First-principles data

PBE0-D3(BJ)//ωB97X-D3(BJ) run on the product complex of the gas-phase abstraction Nb(CH3)3Cl2 + OH → Nb(CH2)(CH3)2Cl2 + H2O, doublet (remark: not checked against measurements) finished: enthalpy change from the free reactants at 298 K = -93.1 kJ/mol
PBE0-D3(BJ)//ωB97X-D3(BJ) run on the reactant complex of the gas-phase ligand exchange AlH2Cl + BH3 → AlH3 + BH2Cl, singlet (remark: not checked against measurements) finished: enthalpy change from the free reactants at 298 K = -176.2 kJ/mol
ωB97M-V//ωB97X-D3(BJ) run on the reactant complex of the gas-phase oxygen transfer RuH2(PF3)3 + N2O → RuH2(O)(PF3)3 + N2, singlet (remark: not checked against measurements) finished: enthalpy change from the free reactants at 298 K = -74.1 kJ/mol
PBE0-D3(BJ)//ωB97X-D3(BJ) run on intermediate of the gas-phase ligand exchange Rh(acac)(cod) + AlI3 → Rh(cod)I + Al(acac)I2, singlet, with both the old and the new bonds; acac: acetylacetonate, cod: 1,5-cyclooctadiene (remark: not checked against measurements) finished: enthalpy change from the free reactants at 298 K = -147.3 kJ/mol
PW6B95-D3(BJ)//ωB97X-D3(BJ) run on initial complex of GeH3Cl with AlH3 on the gas-phase ligand-exchange pathway to GeH4 + AlH2Cl, multiplicity: singlet (remark: not checked against measurements) finished: enthalpy change from the free reactants at 298 K = -43.8 kJ/mol
ωB97M-V//ωB97X-D3(BJ) run on the product complex of the gas-phase ligand exchange YCl3 + SiH2I2 → YCl2I + SiH2ClI, singlet (remark: not checked against measurements) finished: enthalpy change from the free reactants at 298 K = -73.1 kJ/mol
PBE0-D3(BJ)//ωB97X-D3(BJ) run on reactant complex (RC) of the protolysis BBr3(g) + CH3CH2OH(g) → BBr2OCH2CH3(g) + HBr(g), multiplicity: singlet (remark: not checked against measurements) finished: enthalpy change from the free reactants at 298 K = -62.2 kJ/mol
r²SCAN-D4//ωB97X-D3(BJ) run on reactant complex of the gas-phase oxidative addition Ir(Me-amd)(CO) + CH3CH2I → Ir(Me-amd)(C2H5)I(CO), singlet; Me-amd: N,N'-dimethylacetamidinate (remark: not checked against measurements) finished: enthalpy change from the free reactants at 298 K = -140.4 kJ/mol
ωB97M-V//ωB97X-D3(BJ) run on initial complex of AlF3 with SiCl(CH3)3 on the gas-phase ligand-exchange pathway to AlClF2 + SiF(CH3)3, multiplicity: singlet (remark: not checked against measurements) finished: enthalpy change from the free reactants at 298 K = -83.9 kJ/mol
PW6B95-D3(BJ)//ωB97X-D3(BJ) run on product complex for the gas-phase abstraction reaction Ta(CH3O)5 + OH → Ta(CH3O)4(HCHO) + H2O, spin doublet (remark: not checked against measurements) finished: enthalpy change from the free reactants at 298 K = -150.0 kJ/mol
PBE0-D3(BJ)//ωB97X-D3(BJ) run on product complex (PC) for the ligand exchange NbHF4(g) + SiH4(g) → NbH2F3(g) + SiH3F(g), multiplicity: singlet (remark: not checked against measurements) finished: enthalpy change from the free reactants at 298 K = 22.9 kJ/mol
PW6B95-D3(BJ)//ωB97X-D3(BJ) run on gas-phase ligand-exchange intermediate (reactants RhCl(CO)2 + GeH4, products RhH(CO)2 + GeH3Cl), singlet state, reacting bonds present: old Rh–Cl and new Rh–H only (remark: not checked against measurements) finished: enthalpy change from the free reactants at 298 K = -69.3 kJ/mol
ωB97M-V//ωB97X-D3(BJ) run on initial complex of TaH2Br3 with AlH3 on the gas-phase ligand-exchange pathway to TaH3Br2 + AlH2Br, multiplicity: singlet (remark: not checked against measurements) finished: enthalpy change from the free reactants at 298 K = -133.6 kJ/mol
PW6B95-D3(BJ)//ωB97X-D3(BJ) run on reactant complex of the gas-phase abstraction Rh(Me-amd)(CO)2 + Br → Rh(CH3NC(CH2)NCH3)(CO)2 + HBr, doublet; Me-amd: N,N'-dimethylacetamidinate (remark: not checked against measurements) finished: enthalpy change from the free reactants at 298 K = -140.3 kJ/mol
r²SCAN-D4//ωB97X-D3(BJ) run on initial complex of GaH2F with AlH3 on the gas-phase ligand-exchange pathway to GaH3 + AlH2F, multiplicity: singlet (remark: not checked against measurements) finished: enthalpy change from the free reactants at 298 K = -117.0 kJ/mol
r²SCAN-D4//ωB97X-D3(BJ) run on product complex for the gas-phase abstraction reaction VCl4 + CH3 → VCl3 + CH3Cl, multiplicity = 3 (remark: not checked against measurements) finished: enthalpy change from the free reactants at 298 K = -93.2 kJ/mol
ωB97M-V//ωB97X-D3(BJ) run on the reactant complex of the gas-phase abstraction Ti(N(CH3)2)2Cl2 + OH → Ti(CH3NCH2)(N(CH3)2)Cl2 + H2O, doublet (remark: not checked against measurements) finished: enthalpy change from the free reactants at 298 K = -204.1 kJ/mol
ωB97M-V//ωB97X-D3(BJ) run on product complex of the gas-phase ligand exchange Al(CH3)F2 + Al(CH3)3 → Al(CH3)2F + Al(CH3)2F, multiplicity: singlet (remark: not checked against measurements) finished: enthalpy change from the free reactants at 298 K = -197.5 kJ/mol
ωB97M-V//ωB97X-D3(BJ) run on intermediate of the gas-phase ligand exchange Mo((CH3)3CN)2(N(CH3)2)2 + AlH3 → MoH((CH3)3CN)2(N(CH3)2) + AlH2(N(CH3)2), singlet, with both the reactant and the product bonds (remark: not checked against measurements) finished: enthalpy change from the free reactants at 298 K = -142.6 kJ/mol
ωB97M-V//ωB97X-D3(BJ) run on intermediate of the gas-phase ligand exchange Ti(N(CH3)2)2Cl2 + SiH2Cl2 → Ti(N(CH3)2)Cl3 + SiH2ClN(CH3)2, singlet, with both the reactant and the product bonds (remark: not checked against measurements) finished: enthalpy change from the free reactants at 298 K = -0.9 kJ/mol
PBE0-D3(BJ)//ωB97X-D3(BJ) run on reactant complex (RC) of the protolysis Al(CH3O)2(CH3)(g) + CH3OH(g) → Al(CH3O)3(g) + CH4(g), multiplicity: singlet (remark: not checked against measurements) finished: enthalpy change from the free reactants at 298 K = -86.8 kJ/mol
ωB97M-V//ωB97X-D3(BJ) run on reactant complex of the gas-phase oxidative addition NbHCp2 + SiH2Cl2 → NbH2(SiHCl2)Cp2, multiplicity = 3 (remark: not checked against measurements) finished: enthalpy change from the free reactants at 298 K = -20.5 kJ/mol
ωB97M-V//ωB97X-D3(BJ) run on intermediate of the gas-phase ligand exchange TiHCpCl2 + BH3 → TiH2CpCl + BH2Cl, singlet, with both the reactant and the product bonds (remark: not checked against measurements) finished: enthalpy change from the free reactants at 298 K = -84.8 kJ/mol
PW6B95-D3(BJ)//ωB97X-D3(BJ) run on reactant complex of the gas-phase abstraction Cu(P(CH3)3)Cp + CH3 → Cu(P(CH2)(CH3)2)Cp + CH4, spin doublet (remark: not checked against measurements) finished: enthalpy change from the free reactants at 298 K = -6.8 kJ/mol
r²SCAN-D4//ωB97X-D3(BJ) run on product complex (PC) for the ligand exchange SnH2Cl2(g) + AlH3(g) → SnH3Cl(g) + AlH2Cl(g), multiplicity: singlet (remark: not checked against measurements) finished: enthalpy change from the free reactants at 298 K = -139.9 kJ/mol
ωB97M-V//ωB97X-D3(BJ) run on gas-phase product complex Zr(N(CH3)2)3(SiH3)·HN(CH3)2 from the silylation Zr(N(CH3)2)4 + SiH4, multiplicity: singlet (remark: not checked against measurements) finished: enthalpy change from the free reactants at 298 K = 14.4 kJ/mol
PW6B95-D3(BJ)//ωB97X-D3(BJ) run on product complex of the gas-phase reaction Ru(cyclo[CHCHCHCHN])(EtCp) + Si(CH3)(OSiH3)3 → Ru(cyclo[CHCHCHCHN])(CH3) + Si(OSiH3)3(cyclo[C(CH2CH3)CHCHCHCH]), singlet; second reactant: a molecular model of a methyl; surface modeled: a low-k organosilicate (remark: not checked against measurements) finished: enthalpy change from the free reactants at 298 K = 182.5 kJ/mol
PW6B95-D3(BJ)//ωB97X-D3(BJ) run on the reactant complex of the gas-phase oxidative addition Ir(hfac)(CO) + CH3CH2I → Ir(C2H5)(hfac)I(CO), singlet; hfac: hexafluoroacetylacetonate (remark: not checked against measurements) finished: enthalpy change from the free reactants at 298 K = -165.8 kJ/mol
PW6B95-D3(BJ)//ωB97X-D3(BJ) run on AlCl3·CH3C(O)OH adduct preceding gas-phase protolysis to Al(CH3C(O)O)Cl2 and HCl, multiplicity: singlet (remark: not checked against measurements) finished: enthalpy change from the free reactants at 298 K = -147.1 kJ/mol
PBE0-D3(BJ)//ωB97X-D3(BJ) run on prereactive complex in the gas-phase abstraction reaction of O atoms with Nb(CH3)3Cl2 forming Nb(CH2)(CH3)2Cl2 and OH, multiplicity = 3 (remark: not checked against measurements) finished: enthalpy change from the free reactants at 298 K = -293.9 kJ/mol
ωB97M-V//ωB97X-D3(BJ) run on gas-phase ligand-exchange intermediate (reactants RhCl(CO)2 + SiF4, products RhF(CO)2 + SiClF3), singlet, with both the reactant and the product bonds (remark: not checked against measurements) finished: enthalpy change from the free reactants at 298 K = -11.6 kJ/mol
PW6B95-D3(BJ)//ωB97X-D3(BJ) run on product complex (PC) for the ligand exchange WH2F4(g) + SiH4(g) → WH3F3(g) + SiH3F(g), multiplicity: singlet (remark: not checked against measurements) finished: enthalpy change from the free reactants at 298 K = -75.2 kJ/mol